First-principles data

We ran r2SCAN on O interstitial at the C-core 90° basal Shockley partial dislocation in SiC (P6_3mc) (4H polytype, Burgers vector 1/3⟨1-100⟩, line along ⟨11-20⟩, glide plane (0001), core structure: glide set, with the double-period reconstruction, one defect per 12.3 Å of line) (remark: this method missed its lab check in Si; the core shifts or is rebuilt, so it depends on the defects' spacing) and found that its segregation energy to the dislocation with EF at VBM + 0.48 eV, sign chosen so that positive means attraction is 5.33 eV and its segregation energy to the dislocation with EF at VBM + 2.4 eV, sign chosen so that positive means attraction is 3.08 eV.
When Si-site O impurity at the 30-degree Shockley partial dislocation in Si (Fd-3m) (Burgers vector 1/6⟨112⟩, line along ⟨110⟩, glide plane (111), core structure: glide set, with its core atoms paired along the line, one defect per 15.4 Å of line) is calculated with r2SCAN (remark: this method missed its lab check), the segregation energy to the dislocation for charge state 0, sign chosen so that positive means attraction is 1.74 eV.
We ran r2SCAN on H in an interstitial site at the As core of the sessile vacancy-type Frank partial in GaAs (F-43m) ((111) stacking fault bounded by a 1/3⟨111⟩ partial running along ⟨110⟩, minimum-energy core found, linear defect density 1 per 16.0 Å) (remark: this method missed its lab check in Si; the clean core has a lower form, which was corrected for; includes the potential of a charged line, which depends on the cell) and found that its segregation energy to the dislocation with EF at VBM + 0.09 eV, sign chosen so that positive means attraction is 1.40 eV and its segregation energy to the dislocation with EF at VBM + 0.85 eV, sign chosen so that positive means attraction is 1.71 eV.
We ran dielectric-dependent r2SCAN hybrid on r2SCAN geometries on O_P at the In core of the 30° Shockley partial dislocation in InP (F-43m) (Burgers vector 1/6⟨112⟩, line along ⟨110⟩, glide plane (111), core structure: glide set, with its core atoms paired along the line, one defect per 16.7 Å of line) (remark: the same calculation in r2SCAN missed its lab check in Si; includes the potential of a charged line, which depends on the cell) and found that its segregation energy to the dislocation for charge state +1, sign chosen so that positive means attraction is 0.80 eV.